Calculated properties

Q: What does DFT-HSE06 give for perovskite ErFeO3 (on the r2SCAN+D4 structure) (remark: on the structure from r²SCAN+D4, of the electrons alone, at long wavelengths)?
A: The index of refraction is 2.23 and the birefringence Δn is 0.0575.